ligand redistribution TaI5(g) + AlH3(g) → TaHI4(g) + AlH2I(g) by r2SCAN-D4//ωB97X-D3(BJ) (remark: not checked against measurements) -> transition-state enthalpy at 298 K (relative to the separated reactants, singlet path, step 2 of 2) -98.0 kJ/mol
quartz (SiO2) (P3221), B on the Si site next to Cu in an interstitial position (B_Si–Cu_i), most favourable atomic arrangement for each defect charge by HSE (remark: not checked against measurements) -> relaxation volume (charge 0) -5.5 Å³, slope of the formation energy with tensile biaxial strain in the (001) plane (charge 0) 4 meV/%, slope of the formation energy with tensile strain under uniaxial stress along [100] (charge 0, minimum over orientations) -19 meV/%, slope of the formation energy with tensile strain under uniaxial stress along [100] (charge 0, maximum over orientations) 17 meV/%
clean Ru(0001) surface, reaction AlMe3 → C3H8Al* + H* (by C-H scission; AlMe3 = trimethylaluminium) at a full inhibitor layer of bis(dimethylamino)dimethylsilane (bound by SiMe2(NMe2)2 → SiC6H17N2* + ½ H2; 1.9 per nm²), surface cell area 1.57 nm² by r2SCAN+rVV10 (remark: an unconfirmed saddle; other bonds change too; the inhibitors move aside, over an unknown barrier) -> reacting C-H distance at the transition state 1.51 Å, reacting H-Ru distance at the transition state 1.62 Å, reacting C-Ru distance at the transition state 3.39 Å
a-WO3 with 4.1 OH/nm² (W native oxide model), full inhibitor layer of pyridine (bound by pyridine + H* → C5H6N*), A = 1.46 nm², θ = 1.4 molecules nm⁻² by ωB97M-V//r2SCAN+rVV10 (remark: r2SCAN+rVV10 missed its lab check on layers' densities and losses; one more molecule would fit; one patch of a glass that a learned potential made; this layer may not form) -> mean reaction energy per molecule -1.15 eV, reaction energy of putting back the most weakly held molecule -0.99 eV
4-formula-unit SrTiO3 perovskite supercell with 1 La substituted for Sr and 1 Al for Ti, most favorable arrangement found, cell and ions relaxed, space group P2, referred to pseudo-cubic axes a ≤ b ≤ c by r2SCAN+rVV10 (remark: not checked against measurements) -> lattice constant a 3.852 Å, lattice constant b 3.853 Å, lattice constant c 3.891 Å, volume per formula unit 57.75 Å³, mean bond angle at the anions that join octahedra 172.5 degrees, largest deviation of a cell angle from 90° 0.1 degrees
zincblende SiGe, Ge vacancy defect next to a Si vacancy defect (Vac_Ge–Vac_Si), an ordered alloy, charge -3, spin 1/2, about C1 symmetry, nucleus: Ge with 3 Si at 2.42 to 2.44 Å, with the most spin by HSE (remark: sensitive to the k-mesh; the isotropic part lacks core polarization) -> principal ⁷³Ge hyperfine value (smallest in size) -204 MHz, principal ⁷³Ge hyperfine value (middle in size) -205 MHz, principal ⁷³Ge hyperfine value (largest in size) -242 MHz
Ge, Al at a substitutional site (Al_Ge), -1 charge state, excluding phonon scattering by free carriers by PBEsol (partly with r2SCAN force constants) + T-matrix and Boltzmann transport (remark: the same calculation in r2SCAN missed its lab check on dopants that give free carriers; the host's gap nearly or wholly closes in this functional) -> threshold defect concentration (lowering the lattice thermal conductivity at 300 K by 10%) 5.8e+19 cm⁻³, threshold defect concentration (lowering the lattice thermal conductivity at 300 K by 50%) 9.7e+20 cm⁻³
amorphous indium-zinc oxide (1:2 In:Zn), Zn atom (bonded to 4 O; 3.31 Å from the defect) at an O vacancy (charge 0; the missing O was bonded to 1 In and 3 Zn; nearest metals In at 1.9 Å, Zn at 2.0 Å, Zn at 2.5 Å, Zn at 2.6 Å and Zn at 3.3 Å) by r²SCAN (remark: not checked against measurements; a learned potential made the glass; the structure isn't a minimum in HSE06; includes a lasting rearrangement of the glass; with the core hole its sign may differ) -> initial-state Zn 1s binding-energy shift (relative to its element's mean in the defect-free film) 0.11 eV, initial-state Zn 1s binding-energy shift (relative to the same atom without the defect) 0.02 eV
gas-phase reaction RuOF → RuF + O by ωB97M-V//PBE0-D3(BJ) (remark: not checked against measurements; unsure, as CCSD(T) disagrees; a ground state's spin is unsure; spin-orbit coupling is treated only roughly) -> reaction enthalpy at 298 K 493.5 kJ/mol
O at an interstitial site in a-In2O3, at a site where it rests at charge 0 as a peroxide ion, with O bonded to In at 2.15 Å, In at 2.40 Å, and O bonded to In at 2.20 Å, In at 2.23 Å, In at 2.26 Å, Fermi level at the conduction band minimum, against ½O2 by DD-PBE0 (remark: a learned potential made the glass; not checked against measurements, and a related check on crystals missed; a single hole may be bound too weakly; one site in one model) -> formation energy (charge -1) 0.83 eV
HfSb (Cmcm), crystal structure from r²SCAN, cell edges a, b, c in order of increasing length by PBEsol + Boltzmann transport with a constant mean free path (remark: the same calculation in r2SCAN missed its lab check; the mean Hall coefficient's sign depends on the scattering that is assumed) -> ordinary weak-field Hall coefficient at 295 K (negative if electron-like) (field along a) 0.963 ×10⁻¹⁰ m³/C, ordinary weak-field Hall coefficient at 295 K (negative if electron-like) (field along b) 6.88 ×10⁻¹⁰ m³/C, ordinary weak-field Hall coefficient at 295 K (negative if electron-like) (field along c) 2.25 ×10⁻¹⁰ m³/C, ordinary weak-field Hall coefficient at 295 K (negative if electron-like) (averaged over directions) 3.37 ×10⁻¹⁰ m³/C
InGaZnO4 in the amorphous state, Zn atom (neighbours O at 1.92, 1.94, 2.02 and 2.03 Å; nearest metal Ga at 3.06 Å; 2.67 Å from the defect) at interstitial H (charge +1; as a hydroxyl; nearest metals Zn at 2.5 Å, Zn at 2.5 Å, In at 2.6 Å, Zn at 2.7 Å and Ga at 3.1 Å) by LAK on r2SCAN geometries (remark: such values missed their lab check; a learned potential made the glass; includes a lasting rearrangement of the glass) -> quadrupole coupling C_Q of ⁶⁷Zn 23.7 MHz, field-gradient asymmetry η 0.55
[Ge(C2H4NO2)2(OH)2](aq), octahedral, singlet, ligand bound by 2 amine N and 2 carboxyl O; ligand, in any protonation state: glycinate by ωB97M-V/SMD//B3LYP-D4 with no outer waters -> intrinsic atomic orbital charge on Ge 1.64 e, mean intrinsic atomic orbital charge per glycinate ligand -0.31 e, mean intrinsic atomic orbital charge per hydroxide ligand -0.51 e, intrinsic atomic orbital charge on the most positive H 0.399 e
gas-phase protolysis Ir(EtCp)(chd) + HCOOH → Ir(HCOO)(chd) + EtCpH, EtCpH: 1-ethylcyclopentadiene, chd: 1,3-cyclohexadiene by r2SCAN-D4//ωB97X-D3(BJ) (remark: the same calculation in ωB97M-V missed its lab check on activation energies; the saddle lies below the separated products) -> activation enthalpy at 298 K (from separated reactants, singlet path) 103.0 kJ/mol
reaction RhCp(CO)2* + O* → Rh(CO)2* + cyclo[CH(O)CHCHCHCH]* on Rh(111) by RPBE//rev-vdW-DF2 (remark: only an estimate, as no saddle converged) -> activation barrier from the separately adsorbed reactants 2.50 eV
amorphous HfO2 with 6.7 OH per nm², tetrakis(dimethylamido)hafnium adsorbed on a full inhibitor layer of trichloro(propyl)silane (bound by Si(nPr)Cl3 + H* → SiC3H7Cl2* + HCl; 2.5 per nm²), 1.19 nm² cell, gas at 10 Pa by transition-state theory on ωB97M-V//r2SCAN+rVV10 (remark: not checked against measurements; one patch of a glass that a learned potential made; with estimated vibrations) -> log10 of the equilibrium fractional coverage by the intact molecule, ignoring reactions (250 °C) -5.9
MoOF4* + Al* → MoOF3* + AlF* on Mo(110) by rev-vdW-DF2 (remark: this method missed its lab check) -> activation barrier from the separately adsorbed reactants 0.19 eV
amorphous In-Ga oxide (In:Ga = 1:5), O atom (bonded to 3 Ga; 2.84 Å from the defect) at an O vacancy holding one H (charge -1; as H on metal; the missing O was bonded to 3 Ga; nearest metals Ga at 1.6 Å, In at 1.8 Å, Ga at 2.1 Å, Ga at 3.1 Å and Ga at 3.4 Å) by LAK on r2SCAN geometries (remark: such values missed their lab check; a learned potential made the glass; metals trap two of the electrons, and in HSE06 such forms are almost never as stable as charge +1) -> quadrupole coupling C_Q of ¹⁷O 6.39 MHz
S-covered Cu(111) at a coverage of 13.7 S atoms/nm², starting from the clean surface, reaction S(g) → S(surface), 0.66 nm² supercell by rev-vdW-DF2//r2SCAN+rVV10 (remark: r2SCAN+rVV10 missed its lab check; a rebuilt layer, which a real surface needn't reach) -> mean reaction energy (from zero up to this coverage) -3.95 eV
a-InGaZnO (In:Ga:Zn = 1:1:2), O atom (neighbours Ga at 1.84 Å (which has 5 O), Zn at 1.98 Å (4 O), In at 2.11 Å (5 O), In at 2.35 Å (6 O)), defect-free quenched configuration #3, spectral broadening 1 eV, measured ZnO peak used as the energy calibration standard by LAK with a full core hole on r2SCAN geometries (remark: not checked against measurements; a learned potential made the glass) -> peak cross-section of the O K-edge absorption (1st of 2 peaks) 1.04 Mb, peak cross-section of the O K-edge absorption (2nd of 2 peaks) 0.58 Mb
a-InGaZnO (In:Ga:Zn = 1:1:4), O atom (bonded to 3 In and 1 Ga; to 2 In, 1 Ga and 1 Zn without the defect; 3.10 Å from the defect) at an O vacancy holding one H (charge -1; as H on metal; the missing O was bonded to 1 In and 3 Zn; nearest metals Ga at 1.5 Å, In at 1.8 Å, Zn at 2.5 Å, Zn at 2.6 Å and Zn at 3.3 Å) by LAK on r2SCAN geometries (remark: such values missed their lab check; a learned potential made the glass; metals trap two of the electrons, and in HSE06 such forms are almost never as stable as charge +1) -> quadrupole coupling C_Q of ¹⁷O -3.67 MHz
vacancy-compensated Gd-doped Pca2₁ HfO2, Gd on 6.25% of cation sites and vacancies on 1.56% of O sites, (111) film, 0% biaxial strain, Hf30Gd2O63 SQS cell, single domain, axis 1 = long axis, axis 3 ∥ P (fluorite reference) by GGA-PBEsol (remark: not checked against measurements) -> piezoelectric constant e33 -1.27 C/m², piezoelectric constant e31 -1.34 C/m², piezoelectric constant e32 -1.36 C/m², piezoelectric constant e15 -0.19 C/m², piezoelectric constant e24 0.66 C/m²
a-Al2O3 with an OH site density of 7.2 sites/nm², reaction O-H* + TiCl4 → O-TiCl3* + HCl, surface cell area 1.11 nm² by HSE06-D3(BJ)//r2SCAN+rVV10 (remark: not checked against measurements; one patch of a glass that a learned potential made; other bonds change too; the slab has a lower form) -> reaction energy (from the separated reactants to the adsorbed products) -1.53 eV, reaction energy (from the separated reactants to the separated products) -1.07 eV, desorption energy of the gaseous product 0.45 eV
defect complex of an oxygen vacancy and an added fluorine atom near the a-HfO2/a-InGa3Zn2O8 heterointerface, in the amorphous HfO2, 0.1 Å away from interface 2 by r²SCAN (remark: one site in one model; the defect moves or rebonds away from this site; a lower structure may be missing; not checked against measurements) -> binding energy (positive if bound) relative to interstitial F 4.0 Å into the amorphous HfO2 (Fermi level at the VBM of amorphous InGa3Zn2O8) -0.11 eV, binding energy (positive if bound) relative to interstitial F 4.0 Å into the amorphous HfO2 (Fermi level at mid-gap of amorphous InGa3Zn2O8) 0.13 eV, binding energy (positive if bound) relative to interstitial F 4.0 Å into the amorphous HfO2 (Fermi level at the CBM of amorphous InGa3Zn2O8) 0.13 eV